DFT results

ωB97M-V/SMD//B3LYP-D4 gives the aqueous cleavage of the Si-C bond of Si(OH)3-CH2Cl (a cluster model of a low-k film, as made or after a plasma) by water (associative pathway in pure water, 3 extra explicit H2O) (remark: this method missed its lab check; the change with temperature is unreliable) a Gibbs energy barrier at 80 °C (largest rise from the reactants or any minimum reached first) of 180.9 kJ/mol, a log10 of the Eyring rate per bond in s⁻¹ (80 °C, in pure water) of -13.9, a Gibbs energy barrier at 160 °C (largest rise from the reactants or any minimum reached first) of 195.8 kJ/mol and a log10 of the Eyring rate per bond in s⁻¹ (160 °C, in pure water) of -10.7.
HSE06 on r2SCAN geometries gives an O atom (bonded to 4 In and 1 Ga; 3.11 Å from the defect) at an O vacancy holding one H (charge -1; as H on metal; the missing O was bonded to 4 In; nearest metals In at 2.1 Å, In at 2.3 Å, In at 2.3 Å, In at 2.6 Å and Ga at 3.1 Å) in amorphous InGaO_x (In/Ga = 1/1) (remark: such values missed their lab check; a learned potential made the glass; it may ionize in a larger cell; metals trap two of the electrons, and in HSE06 such forms are almost never as stable as charge +1; the sign means little, as η is near 1) a quadrupole coupling C_Q of ¹⁷O of -1.84 MHz.
DFT-r2SCAN predicts that polar orthorhombic (Pca21) ZrO2 with Al on 6.25% of the cation sites and compensating vacancies on 1.56% of the O sites ((111) film at -1% biaxial strain, one quasi-random Zr30Al2O63 cell, single domain, axis 1 the long one and 3 along the polarization as counted from fluorite) (remark: not checked against measurements; the polar phase is strongly distorted; functionals disagree widely) has a piezoelectric constant d33,f of a clamped film (along its normal) of -11.52 pm/V.
DFT-r2SCAN gives CsCl-type RuAl(110) with an ordered adlayer of one O atom per primitive surface cell (minimal surface repeat unit) (remark: the layer's order was imposed) a mean Al-O bond length between added atoms and the substrate of 1.80 Å and a mean Ru-O bond length between added atoms and the substrate of 2.14 Å.
DFT-r2SCAN predicts that a Ga atom (neighbours O at 1.88, 1.90, 1.97, 1.98 and 2.04 Å; nearest metal Ga at 2.89 Å; 2.86 Å from the defect) at interstitial H (charge 0; as H on metal; nearest metals Ga at 2.2 Å, Ga at 2.9 Å, In at 3.1 Å, Ga at 3.3 Å and Ga at 3.3 Å) in amorphous InGaO_x (In/Ga = 1/5) (remark: a learned potential made the glass; the structure isn't a minimum in HSE06; this form is never the stable one in HSE06) has a net s spin on the atom (in its PAW sphere) of -0.001 electrons, a net p spin on the atom (in its PAW sphere) of -0.001 electrons and a net d spin on the atom (in its PAW sphere) of 0.000 electrons.
transition-state theory on r2SCAN+rVV10 gives the reaction Si-CH3 + H2O → Si-OH + CH4 of one molecule with one Si-CH3 bond in porous carbon-doped oxide (SiCOH) with a methyl-to-silicon ratio of 2:3 (Si27C18O45H54 supercell) (one bond chosen for product stability, 1.84 Å long, coordination 3 O + 1 C at the attacked Si and 3 H + 1 Si at the leaving C, angles to the bond at that C 110°, 111°, 111°) (remark: not checked against measurements; the glass is a bond-switching model; no tunnelling or back reaction) a log10 of the prefactor in s⁻¹ (including the zero-point term, 900 °C) of 12.1.
DFT-PBEsol predicts that Ba-substituted polar orthorhombic HfO2 with Ba on 3.12% of cation sites and 1.56% of the O sites vacant to compensate it ((001)-oriented film, ε = 0% (biaxial), one Hf31BaO63 special quasirandom structure, monodomain, x1 along the long cell axis, x3 along P referenced to fluorite) (remark: not checked against measurements) has a piezoelectric constant e33 of -1.35 C/m², a piezoelectric constant e31 of -1.55 C/m², a piezoelectric constant e32 of -1.56 C/m², a piezoelectric constant e15 of -0.25 C/m² and a piezoelectric constant e24 of 0.59 C/m².
PBEsol on r2SCAN+rVV10 geometries gives a Pca2_1 HfO2 (111) slab in vacuum (5 cation layers) (polar axis c, with 1 × (O²⁻ added on the positive face and O²⁻ taken off on the negative face) per 45 Å² cell) (remark: not checked against measurements; includes the effect of the field from its faces' net charge) an excess energy per surface area (mean of both faces, relative to the crystal) of 1.514 J/m², an energy relative to the bulk monoclinic (P21/c) phase of 484.5 meV per cation and an energy change from the bare film (per pair of charges put on the faces, negative if favorable) of 0.516 eV.
PBEsol on HSE06 geometries gives the Ge_{Si}-C_{i} complex in diamond cubic elemental silicon [#227] (charge state +1, total spin 1/2, point group approx. Cs) (remark: sensitive to the k-mesh) a net spin on all the C atoms of 0.19 electrons, a net spin on all the Ge atoms of 0.00 electrons and a net spin on all the Si atoms of 0.81 electrons.
r2SCAN-D4//ωB97X-D3(BJ) predicts that the gas-phase DEA pathway from SnCl(OH) to the fragment anion OH⁻ and its neutral counterpart SnCl (remark: not checked against measurements) has a thermochemical threshold energy at 0 K of 2.34 eV.
ωB97M-V//ωB97X-D3(BJ) gives WI2⁻(g) → WI⁻(g) + I(g) (remark: not checked against measurements; includes a large, rough spin-orbit shift; a ground state's spin is unsure) a dissociation energy at 0 K of 3.66 eV.
PBEsol (partly with r2SCAN force constants) + T-matrix and Boltzmann transport gives Ni on C's site in 4H-SiC [P63mc] (4H polytype, quasi-cubic (k) C site, charge +2, Ni relaxed off the site, like an interstitial beside a vacancy, no free-carrier scattering, 1e20 defects/cm³, averaged over directions) (remark: the same calculation in r2SCAN missed its lab check on dopants that give free carriers; the defect's scattering is probably a little low; from a small supercell, whose images affect the defect strongly) a reduction of the lattice thermal conductivity at 300 K of 70 % and an added thermal resistivity at 300 K of 5.6 m K/kW.
DFT-PBEsol gives a 3-atom Zn cluster on bare α-Al2O3(0001) (unreacted with the surface) (remark: the same calculation in r2SCAN+rVV10 missed its lab check; the flat form isn't level) an energy of the heaped or upright form less the flat-lying form of 0.20 eV.
rev-vdW-DF2//r2SCAN+rVV10 gives the reaction O(surface) + F2(g) → 2 F(surface) + 1/2 O2(g) on amorphous SiO2 with F (rearranged, 0.7 O replaced per nm², 2 F added per O removed) (cell area 1.45 nm²) (remark: not checked against measurements; one patch of a glass that a learned potential made) a mean reaction energy (from zero up to this coverage) of -4.24 eV.
binary-encounter-Bethe (BEB) theory on Hartree-Fock orbitals with an ωB97M-V threshold gives gaseous GeCl3(NHMe) (name: trichloro(methylamino)germane) (remark: not checked against measurements) an electron-impact ionization rate coefficient (Maxwellian electrons, kT = 2 eV) of 2.5e-16 m³/s, an electron-impact ionization rate coefficient (Maxwellian electrons, kT = 3 eV) of 2.4e-15 m³/s, an electron-impact ionization rate coefficient (Maxwellian electrons, kT = 5 eV) of 1.9e-14 m³/s and an electron-impact ionization rate coefficient (Maxwellian electrons, kT = 10 eV) of 1.1e-13 m³/s.
r2SCAN-D4//rev-vdW-DF2 gives crystalline Pd(acac)2 (molecular solid, P21/c, 2 f.u. per primitive cell) (remark: the same calculation in rev-vdW-DF2 missed its lab check on differences between like compounds) a static sublimation energy (no vibrations) of 125.6 kJ/mol, a sublimation enthalpy at 298 K of 119.5 kJ/mol and a D4 dispersion part of the static sublimation energy of 69.7 kJ/mol.
DFT-r2SCAN gives boron monoarsenide [#216] (under [110] uniaxial tensile stress) a strain energy (at 15% tensile strain) of 217.9 meV/atom, a strain energy (at 17.5% tensile strain) of 279.7 meV/atom, a strain energy (at 20% tensile strain) of 344.4 meV/atom, a strain energy (at 22.5% tensile strain) of 410.8 meV/atom, a strain energy (at 25% tensile strain) of 477.6 meV/atom and a strain energy (at 27.5% tensile strain) of 543.2 meV/atom.
DFT-HSE06 gives Si on Hf's site next to a vacancy of O in HfZrO4 [Pc] (an ordered alloy, in its lowest form at each charge) (remark: not checked against measurements) a lowest principal value of the elastic dipole (positive if it expands the crystal) (charge +2, Fermi level at the valence band top) of -11.4 eV, a middle principal value of the elastic dipole (positive if it expands the crystal) (charge +2, Fermi level at the valence band top) of -4.6 eV and a highest principal value of the elastic dipole (positive if it expands the crystal) (charge +2, Fermi level at the valence band top) of 3.4 eV.
r2SCAN + T-matrix and Boltzmann transport predicts that Ni_{Ga} in zinc-blende gallium monoarsenide (defect conc. 1E20/cm3, q = -1, 2 unpaired e⁻, excl. free-carrier scattering) (remark: this method missed its lab check on dopants that give free carriers; the defect's scattering is probably a little low; leaves out scattering by the defect's spin or reorientation) has a lattice thermal conductivity at 300 K (with only the defect's force-constant change) of 21.5 W/(m K).
scalar-relativistic PBE0 predicts that an isolated pair of neutral Ag and Au atoms (lowest electronic state found, head-on collision, by centre-of-mass energy) (remark: not checked against measurements) has a distance of closest approach (at 1 eV) of 2.016 Å, a distance of closest approach (at 3 eV) of 1.921 Å, a distance of closest approach (at 10 eV) of 1.744 Å, a distance of closest approach (at 30 eV) of 1.525 Å, a distance of closest approach (at 100 eV) of 1.250 Å and a distance of closest approach (at 300 eV) of 0.996 Å.
ωB97M-V//r2SCAN+rVV10 gives atomic Cl adsorbed on a free monolayer of MoS2, with one top S in 16 missing (coverage 0.72 per nm²) (remark: not checked against measurements) an adsorption energy (negative if bound) of -3.69 eV and an adsorption energy (against half a free Cl2 molecule) of -2.44 eV.
optB88-vdW//rev-vdW-DF2 gives the ring species cyclo[CH(SiH2)CHCHCHCH] adsorbed on Si-terminated IrSi(011), axes ordered b < a < c (remark: the same calculation in rev-vdW-DF2 missed its lab check) a formation energy (against SiH4(g), CH4(g) and H2(g)) of 3.49 eV.
transition-state theory on RPBE//r2SCAN+rVV10 predicts that the etch step (*N)SiF3 + COF2(g) → *N(COF) + SiF4(g) (COF2 breaking the last Si-N back bond; once the site has reacted with 2 HF) on F/NH-terminated a-Si3N4 (4.3 F/nm², 4.3 NH/nm²) (at the Si atom initially coordinated to three F at 1.57, 1.58 and 1.58 Å and one N at 1.67 Å, breaking the 1.67 Å bond, 1.16 nm² supercell) (remark: r2SCAN+rVV10 missed its lab check on barriers; its edge-sharing tetrahedra may be unusually reactive; one patch of a glass that a learned potential made; one site of one small amorphous model; the surface is metastable, as it has a lower form) has a log10 of the rate of crossing the barrier in s⁻¹ (from the gas at 1 Torr, per free site, 25 °C) of -43.4, a log10 of the rate of crossing the barrier in s⁻¹ (from the gas at 1 Torr, per free site, 250 °C) of -24.8 and a log10 of the rate of crossing the barrier in s⁻¹ (from the gas at 1 Torr, per free site, 600 °C) of -14.7.
r2SCAN+rVV10 predicts that single Ni atom on freestanding 1T-ZrS2 monolayer with one S vacancy in the top S layer (transition state for permeation through the layer) has a height above the sheet's mid-plane of 0.37 Å, a Bader charge of Ni of -0.41 e, a Hirshfeld moment of Ni of 0.00 μB, a net spin moment of 0 μB, a shortest Ni-S distance of 2.37 Å and a shortest Ni-Zr distance of 2.41 Å.
ωB97M-V//ωB97X-D3(BJ) predicts that the gas-phase dissociative electron attachment e⁻ + Htfac → CF3C(OH)CHCO⁻ (rearranged) + CH3 (parent molecule: trifluoroacetylacetone (enol)) (remark: not checked against measurements) has a thermochemical threshold energy at 0 K of 0.34 eV.
optB88-vdW//rev-vdW-DF2 gives the reaction SiHBr* → SiH* + Br* on Si-terminated ZrSi2(021) (axes c < a < b) (remark: the same calculation in rev-vdW-DF2 missed its lab check) an activation barrier from the adsorbed reactant of 0.25 eV.
r2SCAN+rVV10 predicts that adsorbed H2S on bare Ir(111) (0.98 intact molecules per nm²) (remark: at best metastable, as a reacted form is lower in r2SCAN+rVV10) has a shortest bond from adsorbate S to surface Ir of 2.32 Å and a largest change in S-H bond length on adsorption of 0.015 Å.
PBE0-D3(BJ)/SMD//B3LYP-D4 predicts that P–O bond cleavage in PO(OH)2-OPO(OH)2 (a cluster model of phosphosilicate glass) by HF2⁻ in aqueous solution (associative attack at 1 molar etchant, with 3 more water molecules included explicitly) (remark: this method missed its lab check) has a Gibbs energy barrier at 25 °C (largest rise from the reactants or any minimum reached first) of 94.5 kJ/mol and a log10 of the Eyring rate per bond in s⁻¹ (25 °C, 1 mol/L of etchant) of -3.8.
DFT-r2SCAN predicts that polar orthorhombic (Pca21) ZrO2 with Gd on 6.25% of the cation sites, Ti on 3.12% of the cation sites and compensating vacancies on 1.56% of the O sites (stress-free, one quasi-random Zr29Gd2TiO63 cell) (remark: not checked against measurements) has a mean optical permittivity of 5.00.
DFT-r2SCAN gives Cl-covered hcp Ru(11-20), coverage of one Cl atom per surface cell (slab cell with in-plane area A = 80 Å^2) (remark: not checked against measurements) a fraction of reflected electrons that keep their in-plane wavevector of 0.75 and a fraction of electrons reflected into another band of 0.49.
DFT-r2SCAN predicts that an O atom (bonded to 3 In; 3.06 Å from the defect) at interstitial H (charge -1; as H on metal; nearest metals Zn at 1.6 Å, In at 2.1 Å, Zn at 2.8 Å, In at 3.0 Å and Ga at 3.3 Å) in InGaZnO4 with an amorphous structure (remark: not checked against measurements; a learned potential made the glass; usually not the lowest form at this charge; without the cell's charged background, about 0.2 eV higher per unit of positive charge; with the core hole its sign may differ) has an initial-state O 1s binding-energy shift (relative to its element's mean in the defect-free film) of -0.50 eV and an initial-state O 1s binding-energy shift (relative to the same atom without the defect) of 0.02 eV.
HSE06 ΔSCF on HSE06+D3(BJ) geometries predicts that an Al atom (bonded to 6 O at 1.84 to 2.07 Å; 5.1 Å into the amorphous Al2O3 from the interface) in a stack of a-Al2O3 on monolayer WSe2 (remark: atoms' shifts narrowly missed their lab check; one small model of the interface; the frozen core made Al's shifts 12% off in test molecules) has a core-level Al 2p binding-energy shift (relative to the mean line inside the amorphous Al2O3) of 0.16 eV.